Computed values

We ran PBE on TbCr2Si2 (I4/mmm) (no spin) and found that its ΔH_f is -0.4 eV/atom.
When PClF2 (Pnma) is calculated with r2SCAN+D4, the ΔH_f is -1.9 eV/atom.
When Ba2Cu2CdS4 (P-4m2) is calculated with r2SCAN, the ΔH_f is -1.3 eV/atom.
We ran HSEsol on CsRb2Ag3P2 (R-3m) and found that its ΔH_f is -0.4 eV/atom.
When AgI (ZnS type) is measured, the formation enthalpy is -61.9 kJ/mol. We ran HSEsol on AgI (Cm) and found that its ΔH_f is -0.3 eV/atom.
When Na3CO2I3 (R-3c) is calculated with PBE, the ΔH_f is -1.3 eV/atom.
We ran r2SCAN on RaSrSnO4 (Aem2) and found that its ΔH_f is -2.5 eV/atom.
When FeCo3 (P4/mmm) is calculated with r2SCAN, the ΔH_f is -0.1 eV/atom.
We ran r2SCAN on Na2CrMn3As3 (C2/c) and found that its ΔH_f is -0.5 eV/atom.
We ran PBE on Rb3OCl (Pnma) and found that its ΔH_f is -1.3 eV/atom.
We ran r2SCAN on Na4SO5 (C2/c) and found that its ΔH_f is -1.6 eV/atom.
When KSb(PO4)2 (C2/m) is calculated with r2SCAN, the ΔH_f is -2.2 eV/atom.